{"compound": "bcc Mo(110) / 3 atomic planes of Ta-terminated rock-salt TaN(111) / hcp Ru(0001) junction", "system": "listed from the bottom up, matched at 10:9:12 surface cells, strained by up to 2.5%, each crystal's close-packed rows turned from the last one's by 0° then 29°", "method": "RPBE", "remark": "the same calculation in r2SCAN missed its lab check; an idealized interface", "adhesion work at the interface of the bottom Mo with TaN [J m-2]": 5.15, "W_adh (TaN/upper Ru) [J m-2]": 5.01}
{"compound": "the fcc Cu(111) / 11 atomic planes of Ta-terminated rock-salt TaN(111) / fcc Cu(111) junction", "system": "listed from the bottom up, matched at 13:9:13 surface cells, strained by up to 1.5%, each crystal's close-packed rows turned from the last one's by 14° then 14°, the two leads aligned", "method": "r2SCAN", "remark": "this method missed its lab check; an idealized interface; a lower structure may exist", "W_adh (TaN/upper Cu) [J m-2]": 4.03}